Crystal & Method & Remark & Result \\
\hline
a-Si$_{2}$Tb$_{2}$O$_{7}$ on top of GaN & r2SCAN with hybrid band edges & a learned potential made the glass; this method failed a lab check: barrier for electrons; 4f levels left out & conduction-band offset ΔE$_{c}$ (Si$_{2}$Tb$_{2}$O$_{7}$ relative to GaN) 2.979 eV \\
Ta2Se on diamond(001) & r2SCAN with HSE06 band edges & this method failed its lab check & E$_{c}$ − E$_{F}$ at the interface 3.95 eV; E$_{F}$ − E$_{v}$ at the interface 1.35 eV \\
6H-SiC(000-1)–ScPt interface & r2SCAN with HSE06 band edges & this method failed its lab check & E$_{c}$ − E$_{F}$ at the interface 1.53 eV; E$_{F}$ − E$_{v}$ at the interface 1.37 eV \\
Pb(001)/sinoite-structured Si$_{2}$N$_{2}$O(110) interface & r2SCAN+rVV10 with HSE06 band edges & - & E$_{c}$ − E$_{F}$ at the interface 4.06 eV \\
PdCu on AlN(0001) & r2SCAN with HSE06 band edges & this method failed its lab check & E$_{c}$ − E$_{F}$ at the interface 2.29 eV; E$_{F}$ − E$_{v}$ at the interface 3.32 eV \\
β-Ga$_{2}$O$_{3}$(100)–RhO$_{2}$ interface & r2SCAN with HSE06 band edges & this method failed its lab check & E$_{c}$ − E$_{F}$ at the interface 1.90 eV; E$_{F}$ − E$_{v}$ at the interface 2.28 eV \\
Im-3m W(110) on R3m MoS2(0001) & r2SCAN+rVV10 with HSE06 band edges & this method failed a lab check: a barrier's change between two metals on one substrate & E$_{c}$ − E$_{F}$ at the interface 0.67 eV; E$_{F}$ − E$_{v}$ at the interface 0.74 eV \\
Sr(111) on CaF2(111) (fluorite structure) & r2SCAN+rVV10 with HSE06 band edges & - & E$_{c}$ − E$_{F}$ at the interface 1.58 eV \\
Au(111)/GeO$_{2}$(100) (rutile type) interface & r2SCAN+rVV10 with HSE06 band edges & - & E$_{c}$ − E$_{F}$ at the interface -0.03 eV \\
PtSi on GaP(001) & r2SCAN with HSE06 band edges & this method failed a lab check: a barrier's change between two contacts on one III–V crystal; this method failed a lab check: a barrier's change between two nitrides or other such compounds on Si or Ge & E$_{c}$ − E$_{F}$ at the interface 1.44 eV; E$_{F}$ − E$_{v}$ at the interface 0.80 eV \\
a-Ta$_{0.9}$Sn$_{0.1}$O$_{2.45}$ on top of GaN & r2SCAN with hybrid band edges & a learned potential made the glass; this method failed a lab check: barrier for electrons & conduction-band offset ΔE$_{c}$ (Ta$_{0.9}$Sn$_{0.1}$O$_{2.45}$ relative to GaN) 1.244 eV \\
β-Ga$_{2}$O$_{3}$(001)–ScRu interface & r2SCAN with HSE06 band edges & this method failed its lab check & E$_{c}$ − E$_{F}$ at the interface -0.07 eV; E$_{F}$ − E$_{v}$ at the interface 4.26 eV \\